Simulation summary

## In0.5Ga0.5As/GaAs0.0625Sb0.9375 on InP(001)
HSE06 + SOC results
CBO (GaAs₀.₀₆₂₅Sb₀.₉₃₇₅ relative to In₀.₅Ga₀.₅As): 0.808 eV
VBO (In₀.₅Ga₀.₅As relative to GaAs₀.₀₆₂₅Sb₀.₉₃₇₅): -0.772 eV
calculated E_g(In₀.₅Ga₀.₅As): 0.652 eV
calculated E_g(GaAs₀.₀₆₂₅Sb₀.₉₃₇₅): 0.688 eV